DFT results

When the etch step (*Si)3SiF + F2(g) → (*Si)2SiF2 + *SiF (F2 breaking the Si-Si back bond) on mono-H-terminated Si(111), one H per top-layer Si (in-plane supercell area: 1.15 nm2) is calculated with r2SCAN+rVV10, the length of the new Si-F bond in the product (shorter of two) is 1.61 Å and the length of the new Si-F bond in the product (longer of two) is 1.66 Å.